Calculated properties

Task: estimate the HISS result for interstitial O in amorphous In-Zn oxide (In:Zn = 1:5) (at a site where it rests at charge 0 as a peroxide ion, with O bonded to In at 2.19 Å, Zn at 2.32 Å, and O bonded to Zn at 1.99 Å, Zn at 2.02 Å, In at 2.34 Å, Fermi level at the conduction band minimum, against ½O2) (remark: a learned potential made the glass; not checked against measurements, and a related check on crystals missed; one site in one model).
Answer: formation energy (charge -2) -2.24 eV

Q: What does RPBE on rescaled PBEsol geometries give for the crystal surface cut parallel to the (6 -1 1) plane of RuAl (ruthenium monoaluminide) in Pm-3m (unreconstructed, vicinal to Al-ended (100), second lowest-energy edge termination in PBEsol at midway chemical potentials, whose least coordinated atom is Al with 4 neighbours, with 1 more Al atom per period than the crystal and its terraces would have) (remark: not checked against measurements)?
A: The surface energy (chemical potentials midway between the pure elements' limits) is 1.61 J/m².

Task: estimate the HSE06 result for a vacancy of Sn beside a vacancy of S in free-standing monolayer 1T-SnS2 (remark: such sites, shapes and spins missed their lab check).
Answer: net spin moment (charge +2) 0.0 μB, net spin moment (charge +1) 1 μB, net spin moment (charge 0) 0.0 μB, net spin moment (charge -1) 1 μB and net spin moment (charge -2) 0.0 μB

Q: What does ωB97X-V give for the activated complex in the gas-phase reaction between MoO2Br2 and Si(CH3)(OSiH3)3 yielding MoO2(CH3)Br and SiBr(OSiH3)3 (singlet path; second reactant: a molecular model of a methyl; surface modeled: a low-k organosilicate) (remark: another of the model's groups binds in the highest saddle, which may lie too low)?
A: The magnitude of the imaginary frequency is 150 cm-1, the Mo-Si distance (additional bond between the two reactants) is 2.95 Å, the Mo-Si Mayer bond order (additional bond between the two reactants) is 0.15, the Mo-O distance (additional bond between the two reactants) is 2.34 Å, the Mo-O Mayer bond order (additional bond between the two reactants) is 0.18 and the total Hirshfeld charge on the first reactant's atoms is 0.02 e.

Q: What does PBE0-D3(BJ) give for the gas-phase reaction WCp2H2 + H2O → WCpH2(OH) + CpH (remark: not checked against measurements)?
A: The reaction enthalpy at 298 K is 152.8 kJ/mol and the reaction entropy at 298 K and 1 bar is 56 J/(mol K).

Task: estimate the PBEsol result for wurtzite GaN with 25% Er on the cation sublattice (cell and ions relaxed to zero stress, one Ga36Er12N48 SQS cell, single ferroelectric domain) (remark: not checked against measurements).
Answer: elastic constant C11 255 GPa, elastic constant C12 127 GPa, elastic constant C13 113 GPa, elastic constant C33 239 GPa and elastic constant C44 68 GPa

Q: What does r2SCAN ΔSCF on r2SCAN+rVV10 geometries give for a surface W atom (bonded to 10 W, and to Cl of the adsorbate; level with the adsorbate-free surface's top heavy atom; one of 2 alike) beside reacted MoO2Cl2 (split into ClMoO2 (on W) and Cl (on W)) on pristine tungsten (110) substrate (at a coverage of 0.88/nm²) (remark: its lab check passed, but had no case like this; other products may be lower)?
A: The core-level W 4f7/2 binding energy (from the Fermi level, calibrated to one measured line) is 31.21 eV, the core-level W 4f7/2 binding-energy shift (relative to the substrate's own line) is -0.18 eV, the initial-state part of the W 4f7/2 shift (relative to the substrate's own line) is -0.04 eV and the final-state (screening) part of the W 4f7/2 shift (relative to the substrate's own line) is -0.14 eV.

Q: What does PBEsol give for Mo on Hf's site in monoclinic HfO2 in P21/c (charge +2)?
A: The on-site force constant of Mo (softest direction) is 31.0 eV/Å², the on-site force constant of Mo (intermediate direction) is 32.5 eV/Å² and the on-site force constant of Mo (stiffest direction) is 35.3 eV/Å².

Task: estimate the rev-vdW-DF2 result for Al(Me-amd)(CH3)2 adsorbed on Rh(111) (Me-amd: N,N'-dimethylacetamidinate) (remark: some starts fell apart, so it may be short-lived).
Answer: C-C bond length within the adsorbate 1.50 Å

Task: estimate the HSE06 result for the Sb–vacancy pair (E center) (SbSi–VSi) in diamond cubic elemental silicon in Fd-3m (charge -2, spin 1/2, about D3d symmetry, nucleus: Si with 4 Si at 2.36 to 2.38 Å, 3.95 Å from the atom with the most spin, mean of 6 alike) (remark: probably depends on the cell's size; sensitive to the k-mesh; rough, as it's sensitive to the k-mesh; the isotropic part lacks core polarization).
Answer: isotropic ²⁹Si hyperfine coupling a -8.18 MHz and axial ²⁹Si hyperfine coupling b (A∥ = a + 2b) -1.28 MHz

Q: What does ωB97M-V//ωB97X-D3(BJ) give for gaseous IrF(NH2) (name: amidofluoroiridium) (remark: a ground state's spin is unsure)?
A: The ground-state spin multiplicity is 2.

Task: estimate the r2SCAN+rVV10 result for Mo(C6H6)2 adsorbed on diamond(100)-(2×1) with one H on each dimer atom (undissociated, 0.99 molecules/nm²).
Answer: shortest nonbonded distance from adsorbate H to surface H 2.21 Å

Task: estimate the DD-PBE0 result for N_O in amorphous In-Zn oxide (In:Zn = 5:1) (where the host O had one 1.93 Å bond to Zn and two bonds to In of 2.10 and 2.14 Å) (remark: a learned potential made the glass; not checked against measurements, and a related check on crystals missed; a single hole may be bound too weakly; one site in one model).
Answer: transition level below conduction band (+1/0) 0.01 eV, transition level below conduction band (0/-1) 0.22 eV, transition level above valence band (+1/0) 2.53 eV and transition level above valence band (0/-1) 2.32 eV

Task: estimate the optB88-vdW//rev-vdW-DF2 result for cyclo[C(C(CH)(CH3))CHCHC(CH3)(O)CHCH]_ad + O_ad → cyclo[C(C(CH)(CH3))CCHC(CH3)(O)CHCH]_ad + OH_ad on the (10-11) surface of Ru (remark: the same calculation in rev-vdW-DF2 missed its lab check).
Answer: activation barrier from the separately adsorbed reactants 1.53 eV

Task: estimate the HSE06 on r2SCAN geometries result for an O atom (bonded to 2 In and 2 Zn; 2.96 Å from the defect) at interstitial H (charge -1; as a hydroxyl; nearest metals Zn at 2.6 Å, In at 2.8 Å, In at 2.9 Å, In at 3.1 Å and In at 3.1 Å) in amorphous In-Ga-Zn oxide (In:Ga:Zn = 5:1:3) (remark: such values missed their lab check; a learned potential made the glass; metals trap two of the electrons, and in HSE06 such forms are almost never as stable as charge +1; includes a lasting rearrangement of the glass).
Answer: quadrupole coupling C_Q of ¹⁷O 2.78 MHz

Task: estimate the transition-state theory on HSE06-D3(BJ)//r2SCAN+rVV10 result for 3-hexyne adsorbed on Mo native oxide, modeled as a-MoO3 with 4.1 OH/nm² (in-plane cell area 1.46 nm²) (remark: not checked against measurements; one patch of a glass that a learned potential made).
Answer: Arrhenius activation energy of molecular desorption (250 °C) 0.56 eV, log10 of the rate constant of molecular desorption in s⁻¹ (150 °C) 10.1, log10 of the rate constant of molecular desorption in s⁻¹ (250 °C) 11.4, log10 of the rate constant of molecular desorption in s⁻¹ (350 °C) 12.2 and log10 of the rate constant of molecular desorption in s⁻¹ (450 °C) 12.8

Task: estimate the CCSD(T)//ωB97X-D3(BJ) result for dissociative electron attachment to gas-phase BH2I yielding H⁻ and BHI (remark: not checked against measurements).
Answer: thermochemical threshold energy at 0 K 3.67 eV

Q: What does r2SCAN give for a self-trapped-hole peroxide center with net charge +2 in amorphous In-Zn mixed oxide ([In]:[Zn] = 1:1) (on atoms near (within a few Å of) an O site of the highest valence state, which started with Zn bonds of 1.95, 1.97 and 2.00 Å and one In bond of 2.23 Å) (remark: a learned potential made the glass; not checked against measurements, and a related check on crystals missed; one site in one model; the holes would rather be in the valence band)?
A: The transition level below conduction band (+2/0) is 1.23 eV and the transition level above valence band (+2/0) is -0.34 eV.

Task: estimate the r2SCAN result for a N–vacancy defect pair (NO–VIn) in c-indium sesquioxide (charge +2, C1 symmetry, atom: the defect's N, with 2 O as neighbours) (remark: the defect has a further local mode, which wasn't calculated).
Answer: single-atom (Einstein) wavenumber (stiffest axis, with all other atoms held) 1010 cm-1, single-atom (Einstein) wavenumber (middle axis, with all other atoms held) 969 cm-1 and single-atom (Einstein) wavenumber (softest axis, with all other atoms held) 204 cm-1

Q: What does r2SCAN give for an In atom (neighbours O at 2.09, 2.15, 2.16, 2.21, 2.24 and 2.42 Å; nearest metal Ga at 3.06 Å; 4.04 Å from the defect) at an O vacancy holding one H (charge 0; as H on metal; the missing O was bonded to 1 In and 2 Zn; nearest metals Zn at 1.3 Å, Zn at 2.1 Å, In at 2.1 Å, Ga at 3.1 Å and Zn at 3.7 Å) in low-density non-crystalline InGaZnO4 (mass density 5.53 g/cm³) (remark: not checked against measurements; a learned potential made the glass; it may ionize in a larger cell; this method's Ga and In couplings were 30 to 70% too small in two measured radicals; the isotropic part lacks core polarization; this form is never the stable one in HSE06)?
A: The isotropic ¹¹⁵In hyperfine coupling is 203 MHz, the principal ¹¹⁵In hyperfine value (smallest in size) is 200 MHz, the principal ¹¹⁵In hyperfine value (middle in size) is 200 MHz and the principal ¹¹⁵In hyperfine value (largest in size) is 208 MHz.

Task: estimate the HSE06 result for rock-salt zirconium monoarsenide (crystal structure from r2SCAN) (remark: the lattice has imaginary phonons at 295 K in one or more functionals).
Answer: product ρλ of resistivity and mean free path (constant mean free path) 10.3 ×10⁻¹⁶ Ω m²

Task: estimate the HSE06 on r2SCAN geometries result for an O atom (bonded to 1 In, 1 Ga and 2 Zn; 3.90 Å from the defect) at interstitial H (charge +1; as a hydroxyl; nearest metals Zn at 2.4 Å, Zn at 2.6 Å, Zn at 2.9 Å, In at 2.9 Å and In at 3.4 Å) in amorphous oxide with a metal composition of In:Ga:Zn = 1:1:2 (remark: such values missed their lab check; a learned potential made the glass).
Answer: quadrupole coupling C_Q of ¹⁷O 2.88 MHz

Task: estimate the r2SCAN result for a Pd atom occupying a Ni lattice site (PdNi) in fluorite-type nickel disilicide (remark: not checked against measurements).
Answer: relaxation volume 9.1 Å³, slope of the formation energy with tensile biaxial strain in the (001) plane -57 meV/% and slope of the formation energy with tensile strain under uniaxial stress along [100] -17 meV/%

Q: What does LDA give for Ba-doped SrTiO3 perovskite (1 Ba replacing Sr per 4 f.u.) ((001) film clamped to the lattice of SrVO3, space group Cmm2, pseudocubic axes a ≤ b) (remark: the same calculation in r2SCAN+rVV10 missed its lab check; for one orientation of the dopants; the cell is polar, so this may be a frozen ferroelectric's response; r2SCAN+rVV10 missed a lab check of how strain shifts anatase's soft mode; omits the quantum motion that keeps real SrTiO3 non-polar)?
A: The soft-mode frequency along a is 170 cm-1, the soft-mode frequency along b is 93 cm-1, the soft-mode frequency along c is 109 cm-1, the soft-mode share of the ionic permittivity along a is 0.11, the soft-mode share of the ionic permittivity along b is 0.19 and the soft-mode share of the ionic permittivity along c is 0.22.

Task: estimate the r2SCAN + T-matrix result for a Zn atom occupying a Si lattice site (ZnSi) in 4H-carborundum (4H, Si(h) site, neutral charge state, 2 unpaired electrons) (remark: not checked against measurements; leaves out scattering by the defect's spin or reorientation; rough, as its electronic state depends on the k-points).
Answer: resonant phonon-scattering frequency 4.9 THz

Q: What does r2SCAN ΔSCF on r2SCAN+rVV10 geometries give for an F atom (bonded to Ge; accepting an H bond from O; one of 3 alike) of intact adsorbed GeF4 on (101) face of alpha-cristobalite SiO2 carrying 4.9 hydroxyls per square nanometre as single silanols (at a coverage of 0.61/nm²) (remark: not checked against measurements; at best metastable, as a reacted form is lower)?
A: The core-level F 1s binding-energy shift (relative to F bonded to Ge in gaseous GeF4) is -1.70 eV, the initial-state part of the F 1s shift (relative to F bonded to Ge in gaseous GeF4) is -0.63 eV and the final-state (screening) part of the F 1s shift (relative to F bonded to Ge in gaseous GeF4) is -1.07 eV.

Task: estimate the a collision-limit estimate on r2SCAN-D4//PBE0-D3(BJ) with Lindemann falloff result for the gas-phase reaction Ru(CO)5 → Ru(CO)4 + CO (remark: not checked against measurements).
Answer: log10 of an upper bound on the rate constant in s⁻¹ (300 °C, in 100 Pa of N2) 4.2

Q: What does r2SCAN-D4//ωB97X-D3(BJ) give for the process MnOF(g) + e⁻ → MnF(g) + O⁺(g) + 2e⁻ (remark: not checked against measurements)?
A: The thermochemical threshold energy at 0 K is 17.97 eV.

Q: What does B2GP-PLYP-D3(BJ)//ωB97X-D3(BJ) give for the gas-phase dissociation Bi(NMe2)3 → Bi(NMe2)2 + NMe2 (remark: not checked against measurements)?
A: The bond dissociation energy at 0 K is 1.98 eV.

Q: What does PBEsol give for Zn at the coincidence interface of Mo(110) with Al-terminated α-Al2O3(0001) (one solute atom per 0.77 nm², matched at 11:4 surface cells, rotated by 7.1°, Al2O3 strained by 2.4% and -3.9%) (remark: not checked against measurements; an idealized interface, with no sites tried inside the Al2O3; the cell's two interfaces act on each other across the thin layer)?
A: The segregation energy from a substitutional site in bulk Mo (negative if bound) (most stable site) is -1.14 eV.

Q: What does DD-PBE0 give for oxygen interstitial defect in amorphous In-Ga-Zn oxide of metal composition In:Ga:Zn = 2:3:1 (at a site where it rests at charge 0 as a peroxide ion, with O bonded to In at 2.12 Å, In at 2.19 Å, and O bonded to Ga at 2.00 Å, Ga at 2.03 Å, Fermi level at the conduction band minimum, against ½O2) (remark: a learned potential made the glass; not checked against measurements, and a related check on crystals missed; one site in one model)?
A: The formation energy (charge 0) is 1.11 eV and the formation energy (charge -2) is -2.19 eV.

Task: estimate the RPBE//r2SCAN+rVV10 result for an inhibitor layer of CF3C2H4SH (bound by CF3C2H4SH → C3H4SF3* + ½ H2) on clean (110) surface of molybdenum (in-plane cell area 1.54 nm²) (remark: r2SCAN+rVV10 missed its lab check on layers' densities and losses; its electronic state is in doubt).
Answer: saturation coverage (until sites run out or further molecules gain over 1.8 eV less than the first) 4.6 molecules per nm²